First-principles data

VMnFe4Si2 (R-3m) by r²SCAN -> bulk modulus 243 GPa
WLa6O12 (No. 148) by r²SCAN -> bulk modulus 132 GPa
Ag3Ti (No. 129) by GGA-PBEsol -> bulk modulus 121 GPa
ZnCN2 (No. 166) by r2SCAN+rVV10 -> bulk modulus 129 GPa
SnZnBaS4 (No. 43) by r2SCAN+rVV10 -> bulk modulus 38 GPa
YEu2 (No. 139) by r2SCAN+rVV10 -> bulk modulus 21 GPa
Nb2Hf3B6 (No. 65) by r²SCAN -> bulk modulus 240 GPa
Zr8C7 (No. 225) by r²SCAN -> bulk modulus 210 GPa
Nb2Se2S (No. 11) by r2SCAN+D4 -> bulk modulus 80 GPa
Cd2Pt3Ge (No. 166) by r²SCAN -> bulk modulus 163 GPa
Ta4MoAs4 (I4/m) by r²SCAN -> bulk modulus 139 GPa
Cd4TeSe3 (Pmm2) by r2SCAN+rVV10 -> bulk modulus 51 GPa
NbZrHf14O32 (No. 1) by r²SCAN -> bulk modulus 212 GPa
Zr2B (No. 140) by r²SCAN -> bulk modulus 137 GPa
KTlO (C2/m) by r2SCAN+rVV10 -> bulk modulus 28 GPa
Bi2O2Te (No. 139) by r2SCAN+rVV10 -> bulk modulus 84 GPa
Nb4As3 (No. 63) by GGA-PBEsol -> bulk modulus 181 GPa
RuAsTe (No. 14) by r²SCAN -> bulk modulus 131 GPa
AlTeI (P21/c) by r2SCAN+rVV10 -> bulk modulus 17 GPa
CoVSi (No. 62) by r²SCAN -> bulk modulus 194 GPa
Pd2S (No. 62) by r²SCAN -> bulk modulus 65 GPa
SrCo2V2O8 (I41/acd) by r2SCAN+U -> bulk modulus 93 GPa
Na2MoO4 (Fd-3m) by r²SCAN -> bulk modulus 60 GPa
Ti5GeSi2 (No. 63) by r²SCAN -> bulk modulus 145 GPa
MoTaB (No. 63) by r²SCAN -> bulk modulus 287 GPa
Rh4Ce4Si3 (No. 15) by r²SCAN -> bulk modulus 88 GPa
InPd4As (No. 62) by r²SCAN -> bulk modulus 143 GPa
Heusler VMn2Ge by GGA-PBEsol -> bulk modulus 250 GPa
Ni5Ge2 (No. 185) by r²SCAN -> bulk modulus 197 GPa
CuMg2InSe4 (I-42m) by r²SCAN -> bulk modulus 54 GPa
UBaO4 (No. 57) by r²SCAN -> bulk modulus 100 GPa
Ga2Y6O (No. 14) by r²SCAN -> bulk modulus 64 GPa